DFT results

crystal & symmetry & case & functional & remark & result \\
\hline
cubic AgCu4Sn & F-43m, no. 216 & Ge_Sn defect, 1 in 4 & SOGGA & - & average DOS within approximately ±0.4 eV of the Fermi level 0.368 states/eV per atom \\
orthorhombic MgHN & Ama2, no. 40 & - & HISS & - & theoretical E_g^dir 4.794 eV \\
tetragonal MgIn2Bi & P4/mmm, no. 123 & v_Bi^{0} defect, 32-atom cell, from the pure elements & r2SCAN+D4+SOC & doubtful: it includes the strain energy of another functional's geometry & E_f 0.93 eV \\
tetragonal Zr5Te4 & I4/m, no. 87 & Ti_Zr defect (7-fold site), 1 in 15 & PET-MAD-S 1.6 (machine-learned potential) & - & substitution energy E_sub 0.50 eV \\
trigonal Ir3RhAl6 & P3m1, no. 156 & v_Ir^{0} defect (site 2 of 3), 30-atom cell, from the pure elements & LDA & doubtful: it includes the strain energy of another functional's geometry & E_f 1.69 eV \\
TaIr & - & (101) slab, about 11 Å thick ({210} on the underlying cubic axes), with Rh for the outermost Ir & LDA & - & WF 4.44 eV \\
(11-20)-oriented rhombohedral CsBr3 surface & R-3m, no. 166 & 6.4 Å film & r2SCAN+D3(BJ)-ATM+SOC & - & ionization energy 6.75 eV \\
trigonal CaIn2Ge2 & P-3m1, no. 164 & - & PET-OMat-S (machine-learned potential) & - & formation energy per atom -0.26 eV per atom \\
Ta2Nb2CN & P3m1 & (11-20) surface, 9.3 Å film & r2SCAN & - & avg. NN distance r_NN 2.117 Å; slab thickness d between the centres of the outermost atoms 7.684 Å; minimum nearest-neighbour distance 2.025 Å \\
Pb2Sn8SeSTe8 & Cmmm & - & r2SCAN & - & atomic volume 31.6 Å^3/atom \\
trigonal TaSn2SSe5 & P3m1, no. 156 & S_Se^{0} defect (site 5 of 5), 36-atom cell, from the pure elements & r2SCAN+rVV10 & - & E_f -0.37 eV \\
(100)-oriented tetragonal BaCdBiF surface & P4/nmm, no. 129 & 6.9 Å film & HSE06 & - & avg. NN distance r_NN 2.730 Å; slab thickness d between the centres of the outermost atoms 5.352 Å; minimum nearest-neighbour distance 2.519 Å \\